Computed values

- C$_{30}$H$_{28}$N$_2$O$_4$ (P$\bar{1}$): r2SCAN+rVV10 shifted to the HSE06 gap index of refraction at 33° to the b-axis for a wavelength of 589 nm 1.65, n(589 nm) at 32° from the a axis 1.89, n(589 nm) at 28° from c 1.95
- AgNiCl2F3 (C2/c): r2SCAN+U shifted to the HSE06 gap n(589 nm) at 40° from c 1.87, index of refraction for b-polarized light (589 nm) 3.04, n(589 nm) at 27° from the a axis 3.21
- RbCu$_2$PuBr$_6$ (R$\bar{3}$): r2SCAN+rVV10 shifted to the HSE06 gap index of refraction at 589 nm for light polarized perpendicular to the c-axis 1.88, RI at 589 nm (along c) 1.75
- LaAg$_2$O$_4$ (I4$_1$/a): r2SCAN shifted to the HSE06 gap index of refraction at 589 nm for light polarized perpendicular to the c-axis 2.22, RI at 589 nm (along c) 2.80
- Fe$_4$(C$_2$O$_4$)(PO$_4$)$_2$·2H$_2$O (P2$_1$/c): r2SCAN+U+rVV10 shifted to the HSE06 gap n(589 nm) at 4° from the a axis 1.70, index of refraction for b-polarized light (589 nm) 1.71, n (λ = 589 nm, E nearly ⊥ ab) 1.80
- Ra$_2$PbThO$_6$ (R$\bar{3}$): r2SCAN shifted to the HSE06 gap index of refraction at 589 nm for light polarized perpendicular to the c-axis 2.12, RI at 589 nm (along c) 2.11
- Ce1 Cl8 Fe2 (C2/m, #12): r2SCAN+U+rVV10 shifted to the HSE06 gap n(589 nm) at 15° from c 1.83, index of refraction for b-polarized light (589 nm) 1.92, n(589 nm) at 19° from the a axis 1.97
- RbVCl$_3$ (P6$_3$/mmc): r2SCAN+U+rVV10 shifted to the HSE06 gap index of refraction at 589 nm for light polarized perpendicular to the c-axis 1.75, RI at 589 nm (along c) 1.82